Computed values

monoclinic VTl₃Cl₇ in Cm, monoclinic was studied in r2SCAN+U+rVV10 shifted to the HSE06 gap, where its calculated excess of the optical onset over the energy gap equals 0.05 eV, its direct absorption onset at α = 10 μm⁻¹ equals 1.34 eV, its α_direct at λ = 589 nm equals 9.0 per μm and its theoretical maximum power conversion efficiency of a 0.5 μm thick solar cell from direct absorption equals 31.6 %.

Within r2SCAN, Sc3PtGa2Al3 in P-62m is found to have an interband ε2 at 0.5 eV of 21, an interband ε2 at 0.75 eV of 40, an interband ε2 at 1 eV of 27, an interband ε2 at 1.25 eV of 25, an interband ε2 at 1.5 eV of 23 and an interband ε2 at 2 eV of 26.

Within r2SCAN, orthorhombic FeMn₃ in Cmmm, orthorhombic is found to have a g(EF) of 0.63 per eV per atom.

Within r2SCAN shifted to the HSE06 gap, hexagonal Be₃ZnCsF₉ in P6̄c2, hexagonal is found to have a refractive index for 589 nm light polarised normal to the c axis of 1.39 and a refractive index along the c axis at 589 nm of 1.38.

tetragonal AlRh₄Hf₃ in P4/mmm, tetragonal was studied in r2SCAN, where its mean interband ε″ (800–2500 nm) equals 28.

Within r2SCAN, monoclinic SnInSc in P2₁/c, monoclinic is found to have a formation energy from the elements of -0.43 eV/atom.

Within r2SCAN, orthorhombic AuY₄Te in Pnma, orthorhombic is found to have a net spin moment μS from a spin-orbit calculation of 0.99 μB per formula unit.

Within r2SCAN + spin-orbit coupling, Ba2Ca3Bi4 in P21/c is found to have a spin splitting of the valence band of 0.00 meV, a spin-splitting parameter α of the valence band of 0.00 eV Å, a conduction-electron spin splitting of 0.00 meV and a k-linear conduction-band spin-splitting coefficient of 0.00 eV Å.